First-principles data

Crystal & Space group & System & Theory & Remark & Result \\
\hline
W$_{2}$Mo$_{2}$S$_{5}$Te$_{3}$ & P3m1 & -0.8% uniaxial strain along [11-20] & r2SCAN+D3(BJ) & - & unit-cell parameter a 3.293 Å; c 26.00 Å; crystal density 7.535 g cm⁻³; average distance from each atom to its closest neighbor 2.487 Å; shortest center-to-vertex distance in the W coordination polyhedron 2.412 Å; longest W–X distance (X = first-shell neighbor) 2.707 Å \\
MnAs$_{2}$Se$_{2}$ & P$\bar{3}$m1 & - & rMS-RPBEl & - & D(E) averaged from about 0.2 eV below to about 0.2 eV above E$_{F}$ 0.418 states/eV per atom; largest on-site spin moment 2.545 μ_B \\
Sn$_{2}$Ge$_{2}$SSe$_{3}$ & I4/mmm & - & DFT-PBEsol & - & volume 23.4 Å^3/atom \\
Mg$_{8}$Al & I4/mmm & - & DFT-r2SCAN & without LO-TO splitting & highest Γ-point phonon frequency 254 cm-1 \\
B2 RhAl & Pm$\bar{3}$m & +1% biaxial strain in the (110) plane & DFT-HSE06 & - & D(E) averaged from about 0.2 eV below to about 0.2 eV above E$_{F}$ 0.174 states/eV per atom; average band velocity magnitude at E$_{F}$ 8.183 10⁵ m/s \\
Zr$_{4}$Te$_{3}$Se$_{5}$ & Pm & - & SevenNet-l3i5 (machine-learned potential) & - & volume 28.4 Å^3/atom \\
MgYPd4SnPb & C2/m & at 20 GPa & DFT-r2SCAN & - & volume 16.3 Å^3/atom \\
Pd$_{4}$Ag$_{5}$ & C2/m & - & EAM (force field) & - & K$_{0}$ 138 GPa \\